DFT results

r2SCAN gives oxygen vacancy in amorphous In–Ga–Zn–O (In:Ga:Zn = 5:1:6) (mean over O sites bonded to 3 In + 1 Ga) (remark: a learned potential made the glass; not checked against measurements) an energy relative to the average O site (charge +2) of -0.06 eV. r2SCAN predicts that oxygen vacancy in amorphous In–Ga–Zn–O (In:Ga:Zn = 1:4:1) (mean over O sites bonded to 2 In + 2 Ga) (remark: a learned potential made the glass; not checked against measurements) has an energy relative to the average O site (charge +2) of -0.26 eV. r2SCAN predicts that H_i defect in amorphous Ga-Zn oxide, cation ratio Ga:Zn = 1:2 (mean over O sites bonded to 3 Ga) (remark: a learned potential made the glass; not checked against measurements) has an energy relative to the average O site (charge +1) of 0.04 eV. r2SCAN gives interstitial H in amorphous In-Zn oxide (In:Zn = 2:1) (mean over O sites bonded to 3 In + 1 Zn) (remark: a learned potential made the glass; not checked against measurements) an energy relative to the average O site (charge +1) of 0.08 eV.